DFT results

## AuNbPt (Cmcm)
r2SCAN results
width of the photon-energy range with hyperbolic dispersion: 0.00 eV
mean ε2 over 800–2500 nm (interband only, no Drude term): 48

## BiGaRh₂S₆ (P2₁/m)
r2SCAN results
Bi-site Vzz: -41.3 ×10²¹ V/m²
Bi quadrupolar asymmetry parameter ηQ: 0.91
magnitude of e²qQ/h at the Bi site: 422 MHz
Bi NQR frequency ν_NQR (highest line): 65.3 MHz
Ga-site Vzz: -5.48 ×10²¹ V/m²
Ga quadrupolar asymmetry parameter ηQ: 0.91

## Mo₂NiPt₈ (C2/m)
r2SCAN results
total magnetic moment per atom: 0.10 μB/atom

## Ti₂O(PO₄)₂·2H₂O (P1̄)
r2SCAN results
elastic shear modulus: 28.3 GPa
elastic modulus (E): 71.7 GPa
Poisson coefficient: 0.27
mass per unit volume: 2.67 g cm⁻³
incompressibility K: 38.3 GPa
universal elastic anisotropy index: 3.6

## Co₇O₁₂Sb₂ (C2)
r2SCAN+U results
C46: -18.5 GPa

## Mn₃Nb₂Pt (P6₃/mmc)
r2SCAN results
total magnetic moment per atom: 0.00 μB/atom

## C₃Cs₃IO₉Pb₂ (C2/m)
r2SCAN shifted to the HSE06 gap + SOC results
refractive index at 589 nm nearly normal to the bc plane: 1.77
index of refraction along b at a wavelength of 589 nm: 1.82
n at 589 nm along the indicatrix axis 6° from the crystallographic c axis: 1.89

## PtRu (P4/nmm)
r2SCAN results
ωp: 7.43 eV
root-mean-square Fermi velocity: 6.05 ×10⁵ m/s
ρ0λ product: 5.69 ×10⁻¹⁶ Ω m²
smallest intraband plasma frequency: 5.61 eV
largest principal value of ωp: 8.19 eV
product of resistivity and electron mean free path along the most favourable axis: 4.64 ×10⁻¹⁶ Ω m²

## Ga₄Ir₂ScY (Amm2), Mössbauer hyperfine parameters of 193Ir
r2SCAN results
site-averaged isomer shift δIS (rel. to Ir metal): 0.53 mm/s

## Hf₃N₂O₃ (Cm)
r2SCAN results
bandgap pressure coefficient αP: 2.5 meV/GPa
calculated band gap volume deformation potential: -0.49 eV
calculated aV (lowest direct gap): -1.15 eV
incompressibility K: 199 GPa

## NdNi₂Si₂ (I4/mmm)
r2SCAN results
C11: 249 GPa
C12: 70.6 GPa
C13: 96.1 GPa
C33: 204 GPa
C44: 89.7 GPa
C66: 59.2 GPa

## BTa₄Te₅ (C2/m)
r2SCAN results
remark: metallic, and in good metals electrons carry most of the heat
Pugh's ductility index (B/G): 1.27
speed of sound (longitudinal): 3.39 km s⁻¹
speed of sound (transverse waves): 2.10 km s⁻¹
average sound velocity: 2.32 km s⁻¹
Debye temperature TD: 242 K
κ_min: 0.52 W/m-K

## NbPt₉Zn₂ (P4/mmm)
r2SCAN results
PDOS(EF) of niobium 4d orbitals per eV per atom of Nb: 0.34
PDOS(EF) of platinum 5d orbitals per eV per atom of Pt: 0.75
PDOS(EF) of zinc 3d orbitals per eV per atom of Zn: 0.010

## Mo₂O₈RbTb (P3̄m1)
r2SCAN shifted to the HSE06 gap results
long-wavelength refractive index: 1.78
electronic part of the relative permittivity (εel): 3.17
n(589 nm): 1.82
Δn (long-wavelength limit): 0.042
birefringence (λ = 589 nm): 0.043
Abbe no.: 31

## Rb3NaSe2 (Ibam)
r2SCAN+rVV10 results
average volume per atom: 35.7 Å3/atom

## NaV5S8 (Cm)
r2SCAN results
formation energy per atom: -1.25 eV per atom

## Ca₂MgO₆Pu (P2₁/c)
r2SCAN results
formation energy per atom: -3.04 eV per atom

## AgBr₄Cl (P1̄)
r2SCAN + SOC results
r²SCAN bandgap including SOC: 1.34 eV

## KIn2TaCl8 (P-1)
HSE06 results
calculated E_gap: 1.39 eV

## Bi₂Ga (P6/mmm)
r2SCAN+rVV10 results
unscreened Drude ħω_p: 8.46 eV
lowest bare plasma energy over all polarisations: 7.99 eV
ħω of the lowest plasmon: 13.32 eV
localized surface plasmon resonance quality factor −ε1/ε2 at 633 nm: 1.6
solar absorptivity of the opaque material: 22 %
luminous transmittance of a 10 nm thick film: 24 %

## As₄Hf₂Ni₂Rh₂Zr (Pm)
r2SCAN results
C46: 2.7 GPa

## C₄H₁₂I₅N (C2/c)
r2SCAN+rVV10 shifted to the HSE06 gap results
n (λ = 589 nm, E nearly ⊥ ab): 1.76
index of refraction along b at a wavelength of 589 nm: 5.69
index of refraction at 3° to the a-axis for a wavelength of 589 nm: 5.63

## CoCu₂Pd₅ (I4/mmm)
r2SCAN results
3d-projected electron count per Co site in the occupied bands: 7.5
DOS-weighted average of E − EF over occupied Co 3d states: -2.99 eV
4d-projected electron count per Pd site in the occupied bands: 9.4
DOS-weighted average of E − EF over occupied Pd 4d states: -2.82 eV
3d-projected electron count per Cu site in the occupied bands: 9.8
DOS-weighted average of E − EF over occupied Cu 3d states: -2.31 eV

## CrO₆PaTi (P3̄1c)
r2SCAN+U results
magnitude of the Cr spin magnetic moment with spin-orbit coupling: 2.52 Bohr magnetons
total spin magnetic moment with spin-orbit coupling: 3.00 μB per formula unit